Relaxed structures from a DFT study of Al on Ga's site near the interface of amorphous Al2O3 on amorphous InGaZnO4

They can include metastable forms and reference structures, such as a clean host or a free molecule. Learned potentials proposed many of the starting structures, and made any amorphous part.

A periodic cell (Al105Ga39In40O316Zn40), relaxed in HSE06:
540
Lattice="11 11 0 -11 11 0 0 0 25.6374" pbc="T T T"
O -3.416 9.465 0.237
O 7.583 9.461 0.22
O 0.258 9.909 0.248
O 0.268 20.897 0.224
Ga -2.691 3.742 0.295
Ga -2.709 14.737 0.319
In 2.589 3.941 0.485
In 2.589 14.953 0.509
O -5.299 7.191 0.634
O 5.702 7.188 0.633
Zn -4.138 11.214 0.624
Zn 6.914 11.225 0.649
Zn -7.426 11.527 0.677
Zn 3.545 11.545 0.668
In -1.587 20.063 1.049
Ga -5.304 5.312 1.077
O -2.003 5.314 1.056
In -0.033 6.124 1.136
In -7.416 7.522 1.076
In 3.582 7.514 1.052
O 1.396 7.708 1.104
In -1.593 9.075 1.083
Ga -5.311 16.303 1.065
O -2.017 16.313 1.079
In -0.046 17.123 1.144
O 1.391 18.696 1.111
O -5.137 14.215 1.175
O 5.846 14.225 1.173
O 3.838 5.394 1.272
O 3.843 16.4 1.302
O -1.919 2.676 1.611
Zn -0.01 2.87 1.607
O -7.661 9.77 1.567
O 3.346 9.812 1.585
O -7.932 13.204 1.627
O 3.063 13.203 1.643
O -1.935 13.671 1.634
Zn -0.025 13.882 1.641
O 0.394 0.943 1.719
Zn -9.535 9.632 1.819
Zn 1.471 9.634 1.827
O 0.383 11.952 1.752
O 0.929 4.45 2.168
O -5.313 11.289 2.214
O 0.915 15.47 2.196
O 5.821 11.286 2.321
O -1.334 7.503 2.515
O 8.82 10.55 2.485
O -1.318 18.517 2.518
O -2.161 10.508 2.592
Ga -5.189 13.071 2.558
Ga 5.821 13.107 2.566
O -4.598 5.574 2.862
Zn -2.549 5.77 2.905
O -4.613 16.557 2.852
Zn -2.547 16.77 2.935
O -6.654 7.709 3.089
O 4.309 7.697 3.054
Ga -0.592 11.276 3.143
Ga 10.385 11.278 3.087
In -6.669 9.891 3.425
Ga -8.128 13.004 3.425
Ga 2.861 13.004 3.443
Zn -2.136 2.852 3.521
O 0.44 9.692 3.501
In 4.276 9.869 3.469
O 0.429 20.715 3.492
Zn -2.155 13.796 3.551
O 1.101 6.688 3.663
O 1.108 17.714 3.73
O -3.845 12.954 3.821
O 7.174 13.047 3.815
Ga 1.381 4.851 3.945
Ga -0.228 7.93 3.936
O -6.374 13.642 3.887
O 4.614 13.663 3.88
Ga -0.223 18.962 3.946
Zn -5.971 15.644 3.982
Zn 5.016 15.687 3.99
Ga 1.362 15.865 3.979
In 7.391 10.902 4.124
O -8.066 11.326 4.102
Zn 2.907 7.095 4.248
O 2.908 11.334 4.153
O -1.703 4.552 4.255
In 6.026 7.319 4.266
In -4.935 7.361 4.32
In -3.484 10.893 4.304
O -1.711 15.506 4.265
Zn 2.935 18.111 4.288
O 1.67 2.987 4.359
O -4.906 9.427 4.382
O 6.042 9.376 4.396
O 1.658 13.993 4.367
O -0.869 1.451 4.48
O 3.241 5.162 4.548
O -0.893 12.42 4.546
O 3.224 16.166 4.575
Zn -9.349 10.163 5.024
O -3.092 17.891 4.982
O -3.084 6.935 5.086
O -7.985 8.827 5.144
O 3.006 8.804 5.117
Zn 1.617 10.128 5.055
O 8.763 10.07 5.494
Ga -5.269 13.367 5.52
Ga 5.718 13.399 5.498
O -4.8 15.171 5.523
O 6.182 15.202 5.533
Zn 0.148 2.949 5.668
O -0.33 8.067 5.717
O -2.182 10.094 5.727
Zn 0.119 13.876 5.654
O -0.363 19.104 5.739
O 0.882 4.896 5.862
O 6.585 11.869 5.933
O 0.845 15.876 5.894
In -2.755 16.005 5.949
In -2.74 5.02 5.96
O -5.934 6.841 6.126
O 5.088 6.817 6.115
O -4.334 11.903 6.054
In 2.806 4.013 6.345
In 2.784 15 6.362
In 9.79 11.531 6.484
In -2.342 19.225 6.542
O -6.852 13.303 6.573
O 4.152 13.299 6.58
Zn 0.327 6.526 6.72
In -2.246 8.212 6.691
O -10.156 10.726 6.717
Zn 0.293 17.531 6.709
O 0.897 10.631 6.797
In -1.131 11.47 6.805
In 3.896 8.27 6.927
O -1.248 2.589 7.037
In -7.096 8.31 6.952
Zn -8.243 11.919 7.117
Zn 2.769 11.897 7.09
O -1.244 13.561 7.108
O 1.51 2.526 7.183
O 1.499 13.488 7.174
O -6.802 10.396 7.325
O 4.188 10.363 7.292
Zn -5.364 5.385 7.378
O -1.549 6.245 7.383
Zn -5.357 16.38 7.386
O -1.609 17.314 7.353
O 1.777 7.71 7.593
O 1.74 18.689 7.619
In 6.382 10.811 7.66
O -3.557 4.426 7.789
O 7.068 8.805 7.786
In -4.548 10.822 7.781
O -3.555 15.437 7.788
O -3.919 8.804 7.861
Al 0.893 9.242 7.929
Ga 0.835 20.304 7.919
O 3.989 4.489 7.987
O 3.988 15.474 7.99
O 8.449 11.415 8.142
O -2.524 11.411 8.427
O -0.742 8.892 8.481
In 8.097 13.548 8.502
In -2.918 13.571 8.542
Ga -6.603 13.718 8.542
Ga 4.424 13.702 8.545
O -4.928 12.912 8.662
O 6.093 12.877 8.657
O -0.847 20.07 8.668
In 0.255 3.012 8.803
In 0.258 14.039 8.793
Zn -2.414 5.488 9.021
O 4.212 8.308 9.031
Zn -2.45 16.553 8.997
O -6.784 8.325 9.053
O 3.356 12.137 9.098
O -7.67 12.179 9.116
Ga -7.099 10.224 9.207
Ga 3.898 10.195 9.184
O -5.088 6.098 9.274
O 5.929 6.099 9.286
O 1.966 9.744 9.29
O -9.008 9.77 9.35
O -0.036 12.075 9.457
O -0.025 1.093 9.552
O -1.551 3.768 9.641
Zn 2.254 7.566 9.568
In 6.306 8.138 9.623
O -1.535 14.854 9.634
Zn 2.261 18.592 9.581
In -4.688 8.12 9.668
O 5.716 10.361 9.786
O -5.321 10.419 9.864
O 1.661 3.908 10.014
In 9.379 10.916 9.976
O 1.654 14.908 10.024
Ga -1.004 7.937 10.062
Zn -9.325 11.511 10.143
Zn 1.672 11.507 10.057
O -2.652 7.051 10.211
O -2.675 18.09 10.225
Ga -1 18.92 10.167
Ga 4.704 5.29 10.378
O 0.486 6.941 10.406
O -6.489 14.43 10.375
O 4.503 14.427 10.364
Ga 4.698 16.284 10.36
O 0.49 17.93 10.414
In -1.606 11.217 10.452
Zn 6.15 12.22 10.553
Zn -4.958 12.353 10.571
O 8.098 12.483 10.591
O -3.024 12.736 10.681
O 3.223 6.423 10.765
O 3.209 17.409 10.774
Ga 2.852 3.033 11.192
Ga 2.859 14.019 11.179
O -1.256 9.363 11.276
O -1.245 20.384 11.328
In 1.175 5.332 11.604
In 1.212 16.34 11.626
In -1.799 2.828 11.733
O -8.825 12.423 11.719
O 2.157 12.404 11.659
In -1.831 14.073 11.703
O 3.384 9.362 11.841
O -7.61 9.347 11.86
O -5.561 5.922 12.023
O 5.431 5.932 12.039
Zn -3.437 6.259 11.957
Ga -6.779 7.508 11.986
Ga 4.224 7.516 11.986
O -5.1 8.467 11.957
O 5.897 8.476 11.982
Zn -3.498 17.368 11.982
O 5.254 12.212 12.235
O -0.053 3.686 12.262
O -5.77 12.221 12.281
O -0.036 14.699 12.3
O -2.882 4.504 12.394
Zn -5.98 10.323 12.363
Zn 4.995 10.326 12.412
O 2.836 4.273 12.516
O -0.903 12.029 12.524
O 2.831 15.226 12.537
O -2.897 15.643 12.462
O -0.865 1.086 12.813
Ga 0.905 12.251 12.976
Ga 0.958 1.268 13.076
Ga -1.202 8.895 13.073
Ga -1.203 19.965 13.13
O -2.703 7.744 13.207
O -2.705 18.793 13.243
Ga -8.703 9.114 13.348
Ga 2.28 9.11 13.321
O 0.541 8.264 13.421
Zn 4.356 15.887 13.427
O 0.544 19.293 13.446
Zn 4.351 4.891 13.452
O 3.264 7.369 13.521
O 3.265 18.344 13.522
O 0.586 5.608 13.651
Ga -5.042 13.031 13.714
Ga 5.936 13.03 13.695
O 0.596 16.627 13.654
Ga -4.314 8.427 13.765
Ga 6.68 8.457 13.798
O -3.182 13.208 13.785
O 7.784 13.176 13.785
O 1.493 10.748 13.879
O -9.444 10.754 13.933
Al 0.06 3.989 14.046
O -5.12 14.831 14.029
O 5.876 14.835 14.026
Al -3.24 4.047 14.059
O -4.735 10.181 14.072
O 6.231 10.202 14.092
Al 0.064 15.014 14.101
Al -3.262 15.095 14.094
O 1.024 2.542 14.348
O 0.874 13.439 14.331
O -1.498 9.963 14.536
O 9.492 9.948 14.63
Al 0.644 6.975 14.656
Al 0.65 17.994 14.668
O -1.551 3.803 14.845
In -1.695 12.075 14.76
In 9.305 12.075 14.807
O -1.576 14.854 14.861
O -3.522 5.57 15.036
O -7.883 9.22 15.123
O 3.079 9.243 15.108
O -3.552 16.602 15.076
O -5.257 7.592 15.217
O 5.735 7.626 15.249
Al -7.352 7.495 15.332
Al 3.632 7.521 15.336
O 4.126 5.711 15.355
O -5.656 12.451 15.398
O 5.308 12.456 15.379
O 4.129 16.684 15.351
O -0.812 7.25 15.591
Al 1.904 10.446 15.627
O -0.794 18.241 15.631
Al -9.037 10.437 15.675
Al -4.804 10.92 15.675
Al 6.176 10.943 15.692
Al -5.164 5.672 15.813
O 1.969 6.777 15.752
O 3.059 14.384 15.814
O 1.98 17.768 15.758
O 3.085 3.413 15.851
Al -5.183 16.719 15.863
Al -1.187 8.991 16.007
O 0.675 15.255 16.033
Al 1.417 2.532 16.097
O 0.676 4.272 16.125
Al 2.455 5.056 16.102
Al -2.368 6.495 16.061
Al 1.382 13.508 16.07
Al 2.454 16.038 16.08
Al -2.36 17.501 16.072
Al -1.162 19.978 16.086
O -3.158 11.308 16.214
O 7.815 11.326 16.233
O -2.818 8.265 16.34
O -8.746 12.005 16.323
O 2.218 11.991 16.308
O 8.191 8.252 16.386
O 0.434 9.68 16.374
O -0.509 12.874 16.45
Al -6.393 13.766 16.426
Al 4.588 13.763 16.415
O 0.479 20.663 16.386
O -0.461 1.879 16.469
Al -1.16 3.583 16.668
Al -1.214 14.568 16.671
O -5.468 9.741 16.791
O 5.525 9.762 16.815
O -5.259 15.117 16.792
O 5.747 15.097 16.782
Al -4.491 8.209 16.925
Al 6.513 8.233 16.953
O -2.059 5.148 17.195
O -2.941 13.814 17.247
O 8.086 13.815 17.245
O -2.08 16.149 17.212
O -4.321 6.384 17.347
O -7.033 7.653 17.296
O 3.948 7.678 17.296
O -4.359 17.405 17.393
Al -3.709 4.326 17.618
Al -3.727 15.332 17.637
O -8.267 10.162 17.698
O 2.712 10.17 17.711
Al -6.808 9.302 17.844
Al -3.099 12.15 17.769
Al 7.899 12.164 17.785
O 2.526 5.223 17.87
Al 4.175 9.322 17.854
O -6.699 12.939 17.937
O 4.278 12.935 17.928
O 2.508 16.2 17.852
O 1.519 13.581 18.049
O 1.544 2.583 18.073
Al 0.968 9.589 18.087
Al 2.619 12.051 18.145
Al 0.991 20.584 18.095
Al -8.361 12.059 18.152
Al 2.728 6.888 18.342
Al 2.728 17.867 18.326
O -0.675 3.519 18.505
O -0.686 14.518 18.491
Al -0.108 1.795 18.645
Al 1.151 4.314 18.634
O 1.368 7.955 18.564
O -0.805 9.102 18.594
O -4.513 11.529 18.637
O 1.375 18.944 18.565
O -0.809 20.097 18.564
O -4.272 8.485 18.706
O 6.738 8.509 18.73
O 6.482 11.553 18.655
Al -0.121 12.797 18.659
Al 1.147 15.303 18.65
O -10.127 11.208 18.836
O 0.857 11.215 18.837
O -1.681 11.824 18.761
O 9.329 11.817 18.754
O 0.119 5.755 18.905
O 0.114 16.747 18.894
Al -3.795 6.778 19.144
Al -1.539 5.053 19.214
Al -1.548 16.056 19.215
Al -3.797 17.796 19.162
O -3.535 4.749 19.328
O -2.059 6.836 19.326
Al -0.308 7.446 19.286
O -3.537 15.75 19.343
O -2.058 17.84 19.335
Al -0.304 18.44 19.279
Al -5.875 12.51 19.471
Al 5.106 12.519 19.472
O -6.452 9.345 19.628
O 4.545 9.358 19.635
Al -1.518 10.315 19.664
Al 9.481 10.308 19.656
Al -4.622 9.962 19.785
Al 6.374 9.982 19.799
O 3.466 6.75 19.948
O -7.658 11.887 19.884
O 3.329 11.893 19.889
O 3.46 17.733 19.937
O 1.88 4.252 20.342
O -5.052 6.388 20.346
O 1.875 15.243 20.349
O 5.954 6.398 20.366
O 0.449 12.929 20.449
O -5.007 13.805 20.45
O 0.454 1.917 20.452
O -3.01 10.163 20.497
O 7.992 10.188 20.507
O 5.978 13.812 20.453
Al -6.157 7.763 20.734
Al 4.847 7.776 20.742
Al -10.028 11.201 20.723
Al 0.967 11.21 20.725
O -8.938 9.756 20.845
Al -4.846 15.629 20.795
Al 6.151 15.628 20.791
O -1.233 4.713 20.945
O 2.053 9.767 20.856
Al -7.249 10.47 20.933
Al 3.744 10.476 20.948
O -5.427 11.355 20.871
O 5.56 11.366 20.882
O -1.228 15.707 20.941
O 0.102 7.483 21.012
O 0.107 18.476 21.003
Al 2.951 5.483 21.054
O -0.57 10.399 21.099
Al 2.949 16.477 21.057
O -0.558 21.374 21.086
O -4.804 8.784 21.447
Al 1.307 3.006 21.471
O 6.198 8.8 21.454
Al 1.298 14.004 21.486
O 4.375 4.575 21.634
O 4.372 15.575 21.641
Al 0.058 5.784 21.81
Al 1.656 8.181 21.776
Al -4.395 12.667 21.811
Al 6.591 12.673 21.813
Al 0.055 16.782 21.808
Al 1.662 19.17 21.771
O -7.388 8.234 22.001
O 3.613 8.262 22.002
O 1.828 6.292 22.148
Al -3.41 9.615 22.125
Al 7.591 9.628 22.132
O 1.822 17.278 22.15
O -2.732 13.347 22.249
O 8.256 13.348 22.242
O -3.813 4.859 22.303
O -3.81 15.857 22.306
Al -2.13 4.2 22.389
Al -2.123 15.203 22.395
O -9.999 11.463 22.535
O 0.995 11.486 22.535
O -8.308 13.453 22.5
O 2.688 13.465 22.514
O 0.446 3.985 22.628
O 0.429 14.975 22.642
O -7.141 10.927 22.736
O 3.858 10.943 22.757
Al -0.399 10.253 22.879
Al -6.855 14.365 22.908
Al 4.141 14.375 22.923
Al -0.393 21.237 22.871
O -1.946 9.077 22.986
O 9.055 9.075 22.982
O -4.011 11.104 22.988
O 6.99 11.114 23.002
O -1.211 5.943 23.088
O -5.384 13.407 23.112
O 5.605 13.401 23.127
O -1.218 16.94 23.08
O 0.76 8.87 23.277
Al -8.531 11.849 23.306
Al 2.461 11.859 23.313
O 0.763 19.85 23.27
O -5.961 6.448 23.596
O 5.038 6.464 23.591
Al -6.848 7.91 23.629
Al 4.15 7.927 23.626
Al -4.415 5.76 23.714
Al -5.653 10.83 23.697
Al 5.348 10.845 23.722
Al -4.421 16.761 23.71
Al -1.714 7.467 23.761
Al -1.719 18.463 23.754
Al -2.295 12.731 23.868
Al 8.697 12.718 23.855
O -1.684 3.536 24.187
O -3.412 7.165 24.189
O -5.627 9.13 24.233
O 5.37 9.14 24.238
O -1.011 11.53 24.184
O 9.989 11.523 24.17
O -1.69 14.543 24.206
O -3.415 18.163 24.185
Al 0.104 3.917 24.318
Al 0.098 14.913 24.336
O -6.933 14.479 24.673
O 4.061 14.48 24.689
O 2.833 8.063 24.755
O 2.836 19.041 24.759
Al 1.04 8.402 25.01
O -8.847 11.523 24.965
O 2.131 11.53 24.969
Al -5.282 13.649 25.009
Al 5.717 13.652 25.021
Al 1.049 19.385 25.005
O -4.303 4.611 25.102
O -4.311 15.611 25.099
O 1.008 5.114 25.21
O -0.732 7.668 25.228
Al -4.435 8.221 25.188
Al 6.56 8.219 25.182
O -5.816 11.818 25.168
O 5.194 11.816 25.215
O -3.499 12.954 25.171
O 7.504 12.957 25.17
O 1.007 16.111 25.223
O -0.731 18.653 25.218
O 0.57 2.551 25.32
O 0.555 13.557 25.353
Al 0.442 0.727 25.488
Al 0.426 11.736 25.515
